Calculations on F5TeTl (Pnma, no. 62) with r2SCAN+rVV10 yield a hole self-trapping energy of 0.99 eV and a depth of the in-gap state of the self-trapped hole of 2.70 eV.

With r²SCAN, we obtain for CuAl2-type NiTa2 a surface energy weighted by Wulff facet area fractions of 2.85 J m⁻², a degree of flatness of the equilibrium particle shape of 1, an elongation of the Wulff shape of 1.01, a sphericity of the Wulff shape of 0.97 and a formation energy E_f of 5 nm NPs of 0.088 eV atom⁻¹.

With r²SCAN, we obtain for the (111) surface plane of Ir3Ge7-type Mo3Sb7 a surface energy per unit area of 0.9 J m⁻².

With r²SCAN, we obtain for GaGeRu2 (P4/mmm, no. 123) a volume of 14 Å³/atom.

With r²SCAN, we obtain for Au2Cd2Np (C2/m, no. 12) a volume of 22 Å³/atom.

Calculations on Al3Ba (I41/amd, no. 141) with r²SCAN yield a net magnetization of 0.0 μB per atom.

Calculations on BiF8Tl (P-1, no. 2) with r2SCAN+rVV10 (remark: or more) yield a highest hole effective mass in any crystal direction of 50 m_0.

Calculations on the (001) surface plane of O7P2Pb (P21, no. 4) with r2SCAN+rVV10 yield a semi-local DFT ionization potential (IP) of 10.23 eV and an electron affinity at the semilocal level of 7.56 eV.